## GaSb$_{2}$P$_{3}$ (I$\bar{4}$m2)
PBEsol results
lowest zone-center optical phonon frequency (negative if imaginary): -39.34 1/cm

## TlGa3AlP5 (R3m)
PET-MAD-S 1.6 (machine-learned potential) results
Voigt–Reuss–Hill shear modulus: 41.91 GPa
Hill Young's modulus E$_{H}$: 105.8 GPa
C$_{11}$: 135.8 GPa
C$_{12}$: 44.02 GPa
C$_{13}$: 37.96 GPa
C$_{33}$: 155.4 GPa

## Sr$_{2}$HfPbO$_{6}$ (Amm2)
PBEsol results
remark: doubtful
directional harmonic mean hole mass ⟨1/m$_{h}$*⟩⁻¹: 1.033 m₀

## NiCuAl$_{2}$ (P4/mmm), (001)-plane biaxial strain: +1.5%
PBEsol results
density of states within about 0.2 eV of the Fermi energy: 0.254 states/eV per atom
⟨v$_{F}$⟩: 8.670 10⁵ m/s
E(ε) − E(0): 2.538 meV atom⁻¹
average of the two in-plane principal stresses (tension taken as positive): 2.195 GPa

## Cu3TaTe3Se (R3m), +2.4% biaxial strain in the (10-10) plane, other dimensions held
PBE results
calculated E$_{gap}$: 1.0 eV

## ordered Sn$_{0.5}$Ge$_{0.5}$Se$_{0.5}$Te$_{0.5}$ (Pmn2$_{1}$), uniaxial [100] strain of +0.75%
rev-vdW-DF2 results
E(ε) − E(0): 0.205 meV atom⁻¹
uniaxial tensile stress (negative in compression): 0.347 GPa

## Bi$_{7}$Sb (R3m), uniaxial [0001] strain of +2%
MACE-MPA-0 (machine-learned potential) results
cell volume per atom: 37 Å³ per atom

## CdZn$_{2}$S$_{3}$ (P3m1), (0001)-plane biaxial strain: -2.4%
Stillinger-Weber (force field) results
E(ε) − E(0): 10.34 meV atom⁻¹
average of the two in-plane principal stresses (tension taken as positive): -3.065 GPa